Computed values

A15 Nb$_3$Al, rhodium-on-niobium substitution, 1 out of 24 by AM05 (remark: doubtful: it includes the strain energy of another functional's geometry) -> substitution energy -1.15 eV
LiCuHPS$_4$ (space group P1) by PET-OMAD-S (machine-learned potential) -> volume 17.1 Å³/atom
ordered ScTe$_{0.5}$Se$_{0.5}$ (space group P6$_3$/mmc), chlorine-on-tellurium substitution, 1 out of 8 by LDA (remark: doubtful: it includes the strain energy of another functional's geometry) -> substitution energy 0.03 eV
Co3Ga4 (space group R-3m), (0001) surface, 6.4 Å film by LDA -> computed band gap 0.00 eV